Relaxed structures from a DFT study of Ta on Si's site at the C core of the basal 90° Shockley partial in SiC (P63mc)

They can include metastable forms and reference structures, such as a clean host or a free molecule. Learned potentials proposed many of the starting structures, and made any amorphous part.

The defect in the dipole's cell (C448Si447Ta, charge -1), relaxed in r2SCAN:
896
Lattice="19.5304 -20.1947 -1.4829 17.7455 20.1947 1.5496 0 0 12.3107" pbc="T T T"
Si 5.347 -2.24 -0.073
C 19.1 -17.97 -0.023
Si 20.9 -17.347 -0.018
C 20.983 -15.452 0.001
C 15.688 -15.426 -0.009
Si 17.463 -14.803 -0.001
Si 22.777 -14.829 0.008
C 17.5 -12.909 0.018
C 22.815 -12.921 0.029
Si 15.737 -12.277 0.016
Si 21.043 -12.287 0.026
Si 26.388 -12.312 0.046
C 10.429 -10.417 0.024
C 15.737 -10.399 0.032
C 21.053 -10.391 0.042
Si 13.964 -9.781 0.032
Si 19.273 -9.761 0.041
C 8.65 -7.95 0.011
C 13.944 -7.905 0.047
Si 10.422 -7.352 0.037
C 31.812 -5.315 0.03
Si 6.95 -4.824 -0.015
Si 28.179 -4.574 0.037
C 7.037 -2.944 -0.05
C 33.733 -2.811 0
C 28.169 -2.6 0.002
Si 31.966 -2.149 -0.018
C 10.331 -0.656 0.031
C 26.399 -10.393 0.052
Si 24.619 -9.746 0.051
C 19.252 -7.865 0.056
C 24.616 -7.829 0.064
C 29.973 -7.822 0.051
Si 15.698 -7.262 0.054
Si 21.023 -7.231 0.063
Si 26.399 -7.176 0.066
C 10.419 -5.505 0.054
C 15.651 -5.382 0.073
C 20.971 -5.34 0.082
C 26.384 -5.254 0.08
Si 12.16 -4.834 0.064
Si 17.396 -4.73 0.08
Si 22.739 -4.693 0.091
C 12.132 -2.976 0.087
C 17.288 -2.839 0.1
C 22.624 -2.799 0.12
Si 10.375 -2.444 0.054
Si 15.489 -2.224 0.106
Si 20.796 -2.188 0.111
Si 26.226 -2.074 0.131
C 15.279 -0.339 0.123
C 20.582 -0.304 0.129
Si 18.774 0.32 0.115
Si 13.434 0.249 0.165
Si 24.048 0.37 0.191
C 25.843 -0.22 0.298
C 29.62 -0.194 1.305
C 8.103 -0.472 1.429
C 2.912 -0.318 1.436
Si 4.744 0.287 1.409
Si 31.41 0.386 1.429
Si 18.244 -17.334 1.518
C 23.655 -15.471 1.545
C 18.327 -15.442 1.536
Si 14.833 -14.777 1.533
Si 20.111 -14.813 1.542
Si 7.772 -7.337 1.544
C 7.788 -5.48 1.532
C 4.435 -2.872 1.473
C 30.997 -2.758 1.534
Si 7.888 -2.314 1.504
Si 2.711 -2.212 1.47
Si 34.667 -2.185 1.533
Si 29.208 -2.05 1.502
C 34.874 -0.291 1.497
Si 36.679 0.332 1.513
C 4.934 2.182 1.457
C 31.585 2.274 1.502
Si 6.78 2.761 1.467
Si 33.359 2.881 1.518
Si 28.166 3.021 1.526
C 6.819 4.678 1.503
C 28.179 4.868 1.542
Si 8.623 5.295 1.546
Si 29.948 5.451 1.541
C 8.635 7.228 1.548
C 12.207 9.782 1.548
Si 10.429 10.441 1.541
C 15.8 12.311 1.532
C 21.104 12.288 1.541
Si 17.585 12.933 1.532
Si 22.878 12.898 1.544
Si 12.242 12.976 1.529
C 17.644 14.825 1.514
C 22.919 14.776 1.526
Si 14.098 15.486 1.508
Si 19.436 15.454 1.513
C 19.551 17.349 1.488
Si 17.809 17.996 1.484
C 14.857 -12.896 1.552
C 20.152 -12.914 1.561
C 25.488 -12.942 1.58
Si 13.092 -12.272 1.552
Si 18.384 -12.284 1.56
Si 23.713 -12.295 1.572
C 13.088 -10.408 1.567
C 18.39 -10.396 1.576
C 23.725 -10.388 1.586
Si 11.313 -9.806 1.565
Si 16.614 -9.766 1.575
Si 21.943 -9.755 1.584
Si 27.291 -9.745 1.594
C 11.303 -7.947 1.575
C 16.591 -7.878 1.591
C 21.929 -7.851 1.6
C 27.296 -7.816 1.601
Si 13.056 -7.3 1.589
Si 18.353 -7.244 1.598
Si 23.707 -7.209 1.606
Si 29.08 -7.169 1.589
C 13.024 -5.433 1.613
C 18.299 -5.357 1.617
C 23.667 -5.31 1.624
C 29.092 -5.234 1.577
Si 9.548 -4.88 1.588
Si 14.756 -4.757 1.617
Si 20.055 -4.714 1.625
Si 30.924 -4.659 1.566
Si 25.446 -4.644 1.629
C 9.573 -3.028 1.623
C 14.661 -2.875 1.642
C 19.939 -2.822 1.647
Si 18.128 -2.203 1.642
C 10.446 2.234 1.574
C 15.938 2.198 1.629
C 21.251 2.229 1.637
C 26.431 2.39 1.637
Si 12.292 2.769 1.609
Si 17.698 2.834 1.626
Si 22.987 2.877 1.641
C 12.235 4.68 1.585
C 17.615 4.725 1.602
C 22.922 4.761 1.608
Si 14.019 5.331 1.589
Si 19.378 5.364 1.602
Si 24.664 5.432 1.596
C 13.992 7.242 1.571
C 19.34 7.258 1.581
C 24.643 7.301 1.579
C 29.954 7.319 1.56
Si 12.204 7.867 1.562
Si 17.558 7.879 1.575
Si 22.869 7.896 1.58
Si 28.18 7.922 1.563
C 17.551 9.771 1.557
C 22.857 9.768 1.566
Si 15.777 10.408 1.55
Si 21.091 10.401 1.559
Si 26.398 10.383 1.569
C 25.353 -2.745 1.666
Si 12.87 -2.267 1.651
Si 23.489 -2.156 1.664
C 12.597 -0.428 1.716
C 17.928 -0.318 1.654
C 23.222 -0.278 1.715
Ta 10.306 0.176 1.721
Si 16.107 0.302 1.66
Si 21.421 0.338 1.673
Si 26.625 0.545 1.88
Si 28.832 0.549 2.808
Si 7.32 0.201 2.913
C 6.997 -2.987 3.024
Si 5.314 -2.255 3.017
C 5.497 -0.357 2.977
C 32.234 -0.263 2.982
Si 2.06 0.318 2.985
Si 34.033 0.349 3.03
C 7.64 2.114 3.027
C 2.235 2.212 3.002
C 29.008 2.395 3.044
Si 4.052 2.823 3.003
Si 30.767 2.943 3.048
Si 5.929 5.333 3.044
Si 16.778 15.466 3.049
C 16.891 17.363 3.027
C 19.099 -17.971 3.056
Si 20.898 -17.347 3.062
C 20.982 -15.451 3.079
C 15.688 -15.426 3.068
Si 17.463 -14.803 3.076
Si 22.776 -14.827 3.087
C 17.5 -12.909 3.095
C 22.815 -12.92 3.107
Si 15.737 -12.277 3.094
Si 21.042 -12.287 3.104
Si 26.386 -12.311 3.126
C 10.428 -10.417 3.101
C 15.737 -10.399 3.11
C 21.053 -10.391 3.119
C 26.398 -10.392 3.13
Si 13.964 -9.781 3.109
Si 19.273 -9.761 3.118
Si 24.619 -9.746 3.128
C 8.647 -7.951 3.087
C 13.944 -7.905 3.125
C 19.253 -7.865 3.134
C 24.616 -7.829 3.142
C 29.973 -7.822 3.129
Si 10.418 -7.348 3.109
Si 15.698 -7.261 3.133
Si 21.023 -7.231 3.141
Si 26.399 -7.176 3.143
C 10.406 -5.499 3.129
C 31.812 -5.315 3.108
Si 6.932 -4.847 3.058
Si 28.18 -4.574 3.114
C 33.733 -2.811 3.078
C 28.17 -2.6 3.08
Si 31.966 -2.149 3.06
C 34.203 2.239 3.056
Si 9.503 2.719 3.137
C 9.512 4.649 3.114
C 14.932 4.706 3.134
C 20.277 4.737 3.145
C 25.546 4.832 3.135
C 30.812 4.816 3.075
Si 11.316 5.298 3.118
Si 16.706 5.349 3.135
Si 22.03 5.382 3.142
Si 27.3 5.467 3.092
C 11.309 7.224 3.102
C 16.671 7.251 3.116
C 21.996 7.267 3.121
C 27.295 7.326 3.1
Si 9.529 7.868 3.09
Si 14.884 7.872 3.108
Si 20.22 7.884 3.117
Si 25.52 7.914 3.113
C 9.537 9.793 3.081
C 14.882 9.773 3.091
C 20.208 9.768 3.099
C 25.512 9.773 3.108
Si 13.105 10.418 3.085
Si 18.439 10.404 3.093
Si 23.74 10.391 3.102
C 13.126 12.331 3.07
C 18.458 12.3 3.074
C 23.743 12.265 3.086
Si 14.92 12.945 3.068
Si 20.236 12.921 3.075
C 14.974 14.842 3.051
C 20.289 14.809 3.056
Si 22.073 15.429 3.056
C 15.649 -5.381 3.154
C 20.971 -5.34 3.16
C 26.384 -5.254 3.157
Si 12.134 -4.813 3.152
Si 17.393 -4.728 3.159
Si 22.739 -4.693 3.169
C 12.069 -2.933 3.193
C 17.281 -2.837 3.179
C 22.625 -2.799 3.198
Si 10.293 -2.4 3.245
Si 15.479 -2.218 3.18
Si 20.796 -2.187 3.188
Si 26.227 -2.075 3.208
C 15.256 -0.334 3.206
C 20.582 -0.304 3.206
Si 13.39 0.255 3.218
Si 18.773 0.321 3.191
C 13.228 2.163 3.162
C 18.607 2.214 3.168
C 23.868 2.26 3.186
Si 15.007 2.808 3.158
Si 20.357 2.851 3.17
Si 25.57 2.971 3.173
Si 24.05 0.37 3.268
C 25.844 -0.22 3.376
C 9.713 -0.621 3.655
C 8.202 -0.592 4.306
C 29.62 -0.194 4.382
C 2.882 -0.319 4.535
Si 4.693 0.293 4.515
Si 31.41 0.386 4.507
C 4.914 2.188 4.547
C 17.994 19.891 4.537
Si 18.243 -17.334 4.596
C 23.651 -15.466 4.627
C 18.327 -15.442 4.613
Si 14.833 -14.777 4.61
Si 20.11 -14.813 4.621
C 14.857 -12.896 4.629
C 20.151 -12.913 4.639
Si 13.091 -12.273 4.63
Si 18.384 -12.284 4.637
C 13.088 -10.408 4.644
Si 11.313 -9.805 4.641
C 11.301 -7.945 4.648
Si 7.764 -7.353 4.622
C 7.77 -5.505 4.611
Si 30.924 -4.658 4.643
C 4.419 -2.883 4.56
C 30.998 -2.758 4.611
Si 7.848 -2.416 4.569
Si 2.699 -2.215 4.556
Si 34.667 -2.185 4.612
Si 29.208 -2.05 4.58
C 34.873 -0.292 4.576
Si 36.677 0.332 4.594
C 31.585 2.274 4.58
Si 6.757 2.777 4.557
Si 33.359 2.881 4.596
Si 28.166 3.021 4.604
C 6.809 4.688 4.59
C 28.179 4.868 4.62
Si 8.617 5.298 4.639
Si 29.948 5.451 4.619
C 8.633 7.23 4.63
C 13.991 7.24 4.649
C 29.954 7.319 4.638
Si 12.203 7.865 4.64
Si 28.18 7.922 4.641
C 12.206 9.781 4.625
C 17.55 9.771 4.634
C 22.857 9.767 4.641
Si 10.43 10.441 4.619
Si 15.776 10.408 4.627
Si 21.089 10.398 4.636
Si 26.397 10.383 4.645
C 15.799 12.31 4.61
C 21.099 12.283 4.618
Si 17.584 12.932 4.609
Si 22.871 12.889 4.621
Si 12.242 12.976 4.606
C 17.642 14.824 4.592
C 22.905 14.762 4.603
Si 14.098 15.486 4.586
Si 19.434 15.453 4.591
C 19.548 17.349 4.566
Si 17.807 17.995 4.562
C 25.485 -12.939 4.66
Si 23.711 -12.293 4.651
C 18.39 -10.396 4.653
C 23.725 -10.387 4.663
Si 16.615 -9.766 4.652
Si 21.943 -9.754 4.662
Si 27.291 -9.744 4.672
C 16.591 -7.879 4.668
C 21.93 -7.85 4.677
C 27.296 -7.815 4.679
Si 13.054 -7.297 4.663
Si 18.354 -7.243 4.675
Si 23.708 -7.209 4.683
Si 29.08 -7.168 4.667
C 13.019 -5.426 4.685
C 18.299 -5.357 4.693
C 23.668 -5.31 4.702
C 29.092 -5.233 4.655
Si 9.533 -4.929 4.68
Si 14.751 -4.752 4.692
Si 20.056 -4.714 4.702
Si 25.447 -4.644 4.707
C 9.527 -3.112 4.747
C 14.649 -2.86 4.718
C 19.939 -2.822 4.723
C 25.354 -2.745 4.744
Si 12.857 -2.26 4.732
Si 18.128 -2.201 4.717
Si 23.49 -2.156 4.741
C 17.928 -0.316 4.729
Si 16.107 0.307 4.728
Si 21.424 0.338 4.748
C 10.498 2.093 4.7
C 15.937 2.201 4.702
C 21.252 2.23 4.714
C 26.43 2.39 4.715
Si 12.295 2.764 4.694
Si 17.699 2.835 4.7
Si 22.988 2.877 4.718
C 12.233 4.673 4.664
C 17.615 4.726 4.679
C 22.922 4.761 4.685
Si 14.017 5.329 4.666
Si 19.379 5.365 4.678
Si 24.664 5.432 4.673
C 19.34 7.258 4.658
C 24.643 7.301 4.656
Si 17.558 7.879 4.652
Si 22.869 7.896 4.656
C 12.554 -0.38 4.801
C 23.224 -0.278 4.792
Si 10.666 0.178 4.949
Si 26.625 0.545 4.958
Si 7.456 0.188 5.889
Si 28.832 0.549 5.885
C 5.583 -0.363 6.009
C 19.097 -17.97 6.136
Si 20.896 -17.345 6.142
C 15.688 -15.426 6.146
Si 6.927 -4.863 6.142
C 6.986 -3 6.114
Si 5.316 -2.258 6.089
Si 31.966 -2.149 6.138
C 32.234 -0.263 6.06
Si 2.049 0.321 6.075
Si 34.032 0.349 6.109
C 7.671 2.102 6.074
C 2.229 2.214 6.085
C 34.202 2.239 6.134
C 29.008 2.395 6.121
Si 4.045 2.829 6.087
Si 30.767 2.943 6.126
Si 5.925 5.338 6.127
C 13.126 12.331 6.148
Si 14.92 12.945 6.145
C 14.974 14.841 6.128
C 20.284 14.805 6.136
Si 22.066 15.419 6.137
Si 16.777 15.465 6.127
C 16.891 17.363 6.106
C 20.98 -15.45 6.159
Si 17.462 -14.802 6.154
Si 22.773 -14.825 6.167
C 17.5 -12.909 6.173
C 22.813 -12.919 6.186
Si 15.737 -12.277 6.172
Si 21.041 -12.286 6.182
Si 26.388 -12.311 6.203
C 10.429 -10.419 6.178
C 15.737 -10.399 6.187
C 21.053 -10.391 6.197
C 26.399 -10.392 6.208
Si 13.964 -9.781 6.186
Si 19.273 -9.761 6.196
Si 24.619 -9.746 6.206
C 8.648 -7.956 6.166
C 13.943 -7.904 6.199
C 19.253 -7.865 6.211
C 24.616 -7.829 6.219
C 29.973 -7.821 6.206
Si 10.422 -7.362 6.191
Si 15.698 -7.26 6.208
Si 21.024 -7.231 6.218
Si 26.399 -7.176 6.221
C 10.414 -5.519 6.212
C 15.648 -5.378 6.227
C 20.972 -5.34 6.236
C 26.384 -5.254 6.235
C 31.812 -5.315 6.185
Si 12.137 -4.819 6.227
Si 17.394 -4.728 6.234
Si 22.74 -4.692 6.246
Si 28.18 -4.574 6.192
C 33.733 -2.811 6.156
C 28.17 -2.6 6.158
C 13.246 2.172 6.242
C 18.61 2.216 6.243
Si 9.537 2.69 6.203
Si 15.02 2.816 6.236
Si 20.359 2.852 6.246
C 9.522 4.631 6.186
C 14.936 4.711 6.211
C 20.278 4.738 6.222
C 25.546 4.831 6.213
C 30.812 4.815 6.153
Si 11.318 5.296 6.196
Si 16.709 5.353 6.212
Si 22.031 5.382 6.22
Si 27.3 5.466 6.169
C 11.309 7.223 6.18
C 16.672 7.252 6.193
C 21.997 7.268 6.199
C 27.295 7.325 6.178
Si 9.53 7.87 6.168
Si 14.884 7.873 6.185
Si 20.22 7.884 6.194
Si 25.52 7.913 6.191
C 9.537 9.794 6.159
C 14.882 9.773 6.168
C 20.207 9.767 6.177
C 25.511 9.772 6.185
Si 13.105 10.418 6.162
Si 18.438 10.403 6.17
Si 23.737 10.385 6.18
C 18.456 12.298 6.152
C 23.736 12.255 6.165
Si 20.233 12.918 6.153
C 12.076 -2.934 6.265
C 17.283 -2.836 6.253
C 22.626 -2.799 6.274
Si 10.304 -2.407 6.294
Si 15.483 -2.219 6.254
Si 20.799 -2.187 6.264
Si 26.227 -2.074 6.286
C 15.261 -0.334 6.273
C 20.587 -0.304 6.281
Si 13.424 0.276 6.303
Si 18.782 0.323 6.262
Si 24.05 0.37 6.346
C 23.868 2.26 6.264
Si 25.57 2.971 6.251
C 25.844 -0.22 6.454
C 9.875 -0.576 6.606
C 8.292 -0.561 7.312
C 29.619 -0.194 7.46
C 4.427 -2.878 7.638
Si 7.886 -2.396 7.623
Si 2.707 -2.214 7.633
C 2.919 -0.318 7.601
Si 4.752 0.291 7.57
Si 31.409 0.386 7.585
C 4.931 2.185 7.615
Si 6.777 2.764 7.62
C 19.544 17.347 7.65
Si 17.803 17.995 7.644
C 17.987 19.891 7.623
Si 18.241 -17.333 7.675
C 23.654 -15.469 7.701
C 18.326 -15.441 7.692
Si 14.833 -14.778 7.688
Si 20.109 -14.812 7.699
C 14.858 -12.897 7.707
C 20.151 -12.913 7.717
C 25.487 -12.942 7.735
Si 13.092 -12.274 7.707
Si 18.383 -12.284 7.715
Si 23.712 -12.294 7.728
C 13.09 -10.411 7.721
C 18.39 -10.395 7.731
C 23.725 -10.387 7.741
Si 11.315 -9.811 7.719
Si 16.615 -9.766 7.729
Si 21.943 -9.754 7.74
Si 27.291 -9.743 7.75
C 11.306 -7.954 7.727
C 16.591 -7.878 7.744
Si 7.768 -7.353 7.701
Si 13.056 -7.301 7.739
Si 29.08 -7.168 7.745
C 7.779 -5.501 7.69
C 29.092 -5.233 7.733
Si 30.924 -4.658 7.721
C 30.997 -2.758 7.689
Si 34.666 -2.185 7.691
Si 29.208 -2.05 7.657
C 34.871 -0.292 7.656
Si 36.674 0.333 7.676
C 31.584 2.274 7.658
Si 33.359 2.881 7.674
Si 28.166 3.021 7.682
C 6.817 4.679 7.66
C 12.239 4.677 7.741
C 28.179 4.868 7.697
Si 8.625 5.291 7.709
Si 14.022 5.333 7.744
Si 29.948 5.45 7.696
C 8.635 7.226 7.704
C 13.993 7.243 7.727
C 19.341 7.259 7.736
C 24.643 7.3 7.733
C 29.954 7.318 7.715
Si 12.204 7.867 7.717
Si 17.56 7.88 7.73
Si 22.869 7.894 7.735
Si 28.18 7.92 7.718
C 12.207 9.782 7.702
C 17.551 9.771 7.712
C 22.856 9.765 7.721
Si 10.43 10.443 7.696
Si 15.777 10.408 7.705
Si 21.088 10.396 7.714
Si 26.397 10.379 7.723
C 15.799 12.31 7.688
C 21.096 12.28 7.696
Si 17.584 12.931 7.688
Si 22.869 12.884 7.7
Si 12.242 12.977 7.684
C 17.641 14.823 7.671
C 22.9 14.755 7.683
Si 14.098 15.486 7.664
Si 19.432 15.451 7.671
C 21.929 -7.85 7.755
C 27.296 -7.815 7.756
Si 18.354 -7.244 7.751
Si 23.707 -7.208 7.761
C 13.024 -5.43 7.759
C 18.301 -5.358 7.769
C 23.667 -5.309 7.779
Si 9.544 -4.924 7.751
Si 14.756 -4.754 7.769
Si 20.058 -4.715 7.778
Si 25.446 -4.644 7.784
C 9.556 -3.098 7.806
C 14.661 -2.862 7.792
C 19.943 -2.822 7.798
C 25.354 -2.745 7.821
Si 12.874 -2.261 7.806
Si 18.136 -2.202 7.791
Si 23.49 -2.156 7.819
C 17.942 -0.317 7.797
Si 16.133 0.309 7.795
Si 21.423 0.338 7.826
C 10.517 2.091 7.774
C 15.948 2.204 7.776
C 21.251 2.229 7.792
C 26.43 2.39 7.792
Si 12.311 2.77 7.772
Si 17.706 2.838 7.777
Si 22.987 2.877 7.796
C 17.618 4.728 7.756
C 22.922 4.761 7.763
Si 19.381 5.366 7.756
Si 24.664 5.431 7.751
C 12.6 -0.374 7.871
C 23.223 -0.278 7.87
Si 10.716 0.186 8.007
Si 26.624 0.545 8.036
Si 7.518 0.203 8.967
Si 28.831 0.549 8.963
C 5.627 -0.358 9.077
C 32.232 -0.262 9.139
Si 2.07 0.321 9.144
C 7.694 2.108 9.145
C 19.099 -17.969 9.211
Si 20.9 -17.345 9.216
C 20.982 -15.45 9.235
C 15.688 -15.425 9.224
Si 17.462 -14.802 9.232
Si 22.776 -14.828 9.242
Si 15.737 -12.278 9.249
C 8.649 -7.955 9.245
Si 6.939 -4.847 9.216
C 7.016 -2.974 9.179
C 33.732 -2.811 9.234
C 28.169 -2.6 9.235
Si 5.338 -2.25 9.161
Si 31.965 -2.149 9.216
Si 34.03 0.349 9.188
C 2.236 2.214 9.159
C 34.201 2.239 9.212
C 29.007 2.395 9.199
Si 4.055 2.825 9.158
Si 30.766 2.943 9.204
C 30.812 4.815 9.231
Si 5.929 5.332 9.2
Si 27.3 5.466 9.247
Si 9.53 7.873 9.242
C 9.538 9.796 9.235
C 14.883 9.775 9.246
Si 13.106 10.419 9.239
Si 18.438 10.404 9.249
C 13.126 12.331 9.225
C 18.456 12.299 9.23
C 23.738 12.256 9.243
Si 14.92 12.945 9.223
Si 20.234 12.918 9.231
C 14.974 14.841 9.207
C 20.286 14.806 9.214
Si 22.068 15.422 9.215
Si 16.777 15.465 9.206
C 16.889 17.362 9.186
C 17.5 -12.909 9.251
C 22.814 -12.92 9.262
Si 21.042 -12.287 9.26
Si 26.387 -12.309 9.278
C 10.43 -10.419 9.257
C 15.738 -10.4 9.264
C 21.053 -10.391 9.275
C 26.398 -10.39 9.285
Si 13.965 -9.782 9.263
Si 19.273 -9.761 9.273
Si 24.619 -9.745 9.284
C 13.946 -7.907 9.275
C 19.252 -7.865 9.289
C 24.616 -7.828 9.297
C 29.973 -7.821 9.284
Si 10.425 -7.365 9.265
Si 15.699 -7.262 9.285
Si 21.023 -7.231 9.296
Si 26.399 -7.175 9.299
C 10.421 -5.525 9.28
C 15.653 -5.381 9.302
C 20.972 -5.34 9.314
C 26.384 -5.254 9.313
C 31.811 -5.315 9.263
Si 12.145 -4.825 9.302
Si 17.399 -4.73 9.31
Si 22.739 -4.693 9.324
Si 28.179 -4.574 9.27
C 12.098 -2.943 9.334
C 17.295 -2.839 9.328
Si 15.502 -2.221 9.327
Si 20.797 -2.188 9.342
C 15.313 -0.335 9.333
Si 18.777 0.321 9.343
C 13.268 2.177 9.313
C 18.608 2.215 9.323
C 23.867 2.26 9.342
Si 9.56 2.7 9.27
Si 15.032 2.822 9.312
Si 20.358 2.851 9.326
Si 25.57 2.971 9.329
C 9.529 4.639 9.257
C 14.943 4.716 9.288
C 20.277 4.738 9.301
C 25.546 4.831 9.291
Si 11.323 5.302 9.272
Si 16.713 5.355 9.29
Si 22.031 5.382 9.298
C 11.311 7.228 9.257
C 16.674 7.254 9.271
C 21.997 7.267 9.277
C 27.295 7.325 9.256
Si 14.887 7.875 9.263
Si 20.22 7.884 9.273
Si 25.52 7.912 9.269
C 20.207 9.767 9.256
C 25.511 9.771 9.264
Si 23.738 10.385 9.258
C 22.625 -2.799 9.353
Si 10.333 -2.409 9.356
Si 26.226 -2.075 9.364
C 20.584 -0.304 9.36
Si 13.508 0.28 9.353
Si 24.049 0.37 9.424
C 25.843 -0.22 9.532
C 9.944 -0.567 9.607
C 8.352 -0.547 10.406
C 29.619 -0.194 10.538
Si 4.775 0.291 10.644
C 4.441 -2.871 10.71
Si 7.919 -2.378 10.699
Si 2.717 -2.211 10.707
Si 29.208 -2.05 10.735
C 2.932 -0.317 10.673
C 34.874 -0.291 10.731
Si 36.678 0.333 10.748
Si 31.408 0.386 10.663
C 4.94 2.185 10.687
C 31.584 2.274 10.736
Si 6.785 2.759 10.694
C 6.82 4.678 10.733
C 17.643 14.824 10.749
Si 14.098 15.486 10.742
Si 19.435 15.453 10.749
C 19.549 17.349 10.726
Si 17.808 17.996 10.72
C 18 19.892 10.695
Si 18.243 -17.333 10.751
C 23.657 -15.471 10.778
C 18.327 -15.442 10.769
Si 14.833 -14.777 10.766
Si 20.11 -14.813 10.776
C 14.857 -12.896 10.785
C 20.151 -12.913 10.794
C 25.489 -12.943 10.812
Si 13.092 -12.273 10.785
Si 18.384 -12.284 10.793
Si 23.713 -12.295 10.805
C 13.089 -10.409 10.799
C 18.39 -10.396 10.809
C 23.726 -10.388 10.819
Si 11.314 -9.808 10.799
Si 16.615 -9.767 10.807
Si 21.943 -9.755 10.817
Si 27.291 -9.744 10.827
C 11.305 -7.949 10.808
C 16.591 -7.879 10.823
C 21.929 -7.851 10.833
C 27.296 -7.815 10.834
Si 7.766 -7.348 10.779
Si 13.059 -7.305 10.816
Si 18.353 -7.244 10.83
Si 23.707 -7.209 10.839
Si 29.079 -7.168 10.822
C 7.779 -5.496 10.766
C 13.032 -5.439 10.832
C 18.3 -5.358 10.848
C 29.092 -5.233 10.811
Si 9.548 -4.936 10.815
Si 14.763 -4.758 10.845
Si 30.924 -4.659 10.799
C 9.568 -3.126 10.845
C 30.997 -2.758 10.767
Si 34.667 -2.185 10.767
C 10.546 2.107 10.825
Si 12.325 2.783 10.843
Si 33.358 2.882 10.752
Si 28.166 3.021 10.759
C 12.248 4.686 10.817
C 17.617 4.726 10.835
C 22.922 4.761 10.841
C 28.179 4.868 10.775
Si 8.622 5.307 10.774
Si 14.027 5.337 10.822
Si 19.38 5.365 10.835
Si 24.664 5.431 10.829
Si 29.948 5.45 10.774
C 8.633 7.236 10.776
C 13.996 7.245 10.804
C 19.341 7.258 10.815
C 24.643 7.3 10.812
C 29.955 7.318 10.793
Si 12.206 7.869 10.794
Si 17.559 7.88 10.809
Si 22.869 7.895 10.813
Si 28.18 7.921 10.796
C 12.207 9.783 10.78
C 17.551 9.772 10.791
C 22.856 9.765 10.799
Si 10.43 10.442 10.774
Si 15.777 10.409 10.783
Si 21.089 10.398 10.792
Si 26.398 10.379 10.802
C 15.8 12.311 10.766
C 21.1 12.284 10.774
Si 17.585 12.932 10.766
Si 22.873 12.89 10.777
Si 12.242 12.977 10.762
C 22.91 14.765 10.759
C 23.667 -5.309 10.857
Si 20.057 -4.715 10.857
Si 25.446 -4.644 10.862
C 14.682 -2.87 10.863
C 19.942 -2.822 10.878
C 25.353 -2.745 10.899
Si 12.905 -2.269 10.871
Si 18.132 -2.204 10.873
Si 23.489 -2.156 10.897
C 12.722 -0.377 10.879
C 17.936 -0.318 10.884
C 23.222 -0.279 10.948
Si 10.915 0.206 10.927
Si 16.121 0.304 10.887
Si 21.421 0.338 10.906
C 15.942 2.2 10.86
C 21.25 2.229 10.871
C 26.43 2.39 10.87
Si 17.702 2.835 10.859
Si 22.987 2.877 10.874
Si 26.624 0.545 11.114
Si 28.831 0.549 12.042
Si 7.565 0.197 12.127
C 5.628 -0.353 12.16
C 32.234 -0.263 12.215
Si 2.068 0.32 12.213
C 7.698 2.118 12.224
C 2.238 2.213 12.233
Si 4.058 2.823 12.233
Si 34.032 0.349 12.264
C 34.203 2.239 12.289
C 29.008 2.395 12.277
Si 9.541 2.739 12.304
Si 30.766 2.943 12.282
C 9.522 4.665 12.313
C 30.812 4.816 12.308
Si 5.932 5.33 12.274
Si 11.321 5.307 12.345
Si 27.3 5.466 12.325
C 11.312 7.23 12.333
C 16.672 7.252 12.349
C 27.295 7.325 12.334
Si 9.53 7.871 12.32
Si 14.886 7.874 12.342
Si 25.52 7.913 12.347
C 9.537 9.795 12.313
C 14.883 9.775 12.324
C 20.208 9.768 12.334
C 25.511 9.772 12.342
Si 13.105 10.419 12.318
Si 18.439 10.405 12.327
Si 23.738 10.388 12.336
C 13.126 12.331 12.303
C 18.459 12.3 12.308
C 23.739 12.259 12.32
Si 14.92 12.945 12.301
Si 20.237 12.921 12.309
C 14.974 14.842 12.284
C 20.292 14.809 12.291
Si 22.076 15.429 12.291
Si 16.778 15.466 12.283
C 16.89 17.363 12.261
C 13.242 2.162 12.402
C 18.607 2.214 12.402
C 23.868 2.26 12.419
Si 15.016 2.809 12.396
Si 20.357 2.85 12.404
Si 25.57 2.971 12.407
C 14.936 4.708 12.368
C 20.277 4.737 12.379
C 25.546 4.831 12.369
Si 16.709 5.351 12.369
Si 22.03 5.382 12.376
C 21.996 7.268 12.355
Si 20.22 7.884 12.351
C 17.999 19.892 13.768
